{"compound": "SnSiO4", "space_group": "P21", "method": "PW91", "average electron effective mass [m₀]": 0.60}
{"compound": "Pb2HfTiO6", "space_group": "No. 99", "system": "biaxial ε∥ = -0.75%, (100) plane", "method": "PBE", "remark": "doubtful", "average electron effective mass [m₀]": 0.61}
{"compound": "Ag4AlGa3O8", "space_group": "No. 164", "method": "PBE", "average electron effective mass [m₀]": 0.34}
{"compound": "cubic Rb2AgSbCl6", "system": "biaxial ε∥ = +2.4%, (111) plane", "method": "LDA", "average electron effective mass [m₀]": 0.35}
{"compound": "monoclinic ZrO2", "space_group": "P21/c", "system": "+1.2% shear strain between [010] and [001]", "method": "PBE", "remark": "doubtful: the differences between the cells may be largely numerical noise or rounding", "average electron effective mass [m₀]": 1.65}
{"compound": "calcite CaCO3", "system": "shear strain of +0.75% between the [1-100] and [0001] directions", "method": "WC", "remark": "doubtful", "average electron effective mass [m₀]": 2.15}
{"compound": "ordered Zr0.8Hf0.2O2", "space_group": "No. 71", "method": "r2SCAN", "average electron effective mass [m₀]": 0.90}
{"compound": "Mg3Pb3Zn2S8", "space_group": "No. 12", "method": "r2SCAN", "remark": "doubtful", "average electron effective mass [m₀]": 0.33}
{"compound": "pyrite-type SnO2", "space_group": "Pa-3", "system": "at 4 GPa", "method": "PBE", "average electron effective mass [m₀]": 0.14, "experiment": "SnO2 (P42/mnm) at ambient pressure: electron mass 0.3 m_e (density-of-states)"}
{"compound": "TiS2", "system": "freestanding sheet, cell parameters taken from SnS2", "method": "PW91", "average electron effective mass [m₀]": 0.29}
{"compound": "InGaAlP3", "space_group": "No. 156", "system": "biaxial ε∥ = +2.25%, (11-20) plane", "method": "PBEsol", "average electron effective mass [m₀]": 0.10}
{"compound": "CuBeN", "space_group": "No. 14", "method": "PBEsol", "average electron effective mass [m₀]": 0.47}
{"compound": "ordered Ge0.2Si0.8C", "space_group": "No. 160", "system": "biaxial ε∥ = +3%, (0001) plane", "method": "PBEsol", "average electron effective mass [m₀]": 0.32}
{"compound": "cubic SrZrO3", "space_group": "Pm-3m", "system": "at 2.5 GPa", "method": "PBE", "average electron effective mass [m₀]": 0.50}
{"compound": "GePN3", "space_group": "No. 38", "method": "PBEsol", "average electron effective mass [m₀]": 0.44}
{"compound": "Ge3Hf3N8", "space_group": "R3", "method": "PBEsol", "average electron effective mass [m₀]": 0.31}